DFT results

Compound	Space group	System	Method	Remark	Work function φ [eV]
Ba3Sr	P-6m2, hexagonal	(11-20) surface plane, 4.3 Å film	PBEsol	-	2.39
PdZn5	Amm2, orthorhombic	(1 1 0) surface plane, 5.8 Å film	rev-vdW-DF2	-	4.38
TaNb2Ge2	P4/mbm, tetragonal	(1 0 1) surface plane, 9.4 Å film	r2SCAN+SOC	-	3.95
TiNiGe2	P4/nmm, tetragonal	(1 0 1) surface plane, 10.1 Å film	HSE06	-	4.71
Ir6Al2B	Fm-3m	(111) surface, 9.1 Å film	r2SCAN	-	5.40
scandium(I) chloride	R-3m, rhombohedral	isolated sheet, 3 layers	rVV10	-	4.71
RuP3	P-1	(001) surface, 10.9 Å film	PBEsol	-	5.13
Pt3Au	P4/mmm, tetragonal	(1 1 0) surface plane, 7.9 Å film	PBEsol	-	5.68
Ru3CuAl2	P-3m1, trigonal	(10-10) surface plane, 10.9 Å film	HSE12s	-	4.82
orthorhombic YFO	Pnma, orthorhombic	(1 0 0) surface plane, 11.1 Å film	r2SCAN	-	4.19
La3Al4Ge2	C2/m, monoclinic	(0 1 0) surface plane, 6.5 Å film	HSE06	-	3.95
Fe2NiGa	I4/mmm	(100) surface, 3.5 Å film	LDA	-	4.45
In2V2O7	C2/m, monoclinic	(1 1 0) surface plane, 5.1 Å film	HSE06	doubtful	4.96
WMo8	I4/mmm, tetragonal	(1 0 0) surface plane, 9.4 Å film	r2SCAN	-	3.76
ZrSnS2Te2	Pm, monoclinic	isolated sheet, 2 layers	SOGGA	doubtful	5.45
Sc2Cu2Sn	Cmmm, orthorhombic	(1 1 0) surface plane, 11.8 Å film	LDA	-	3.59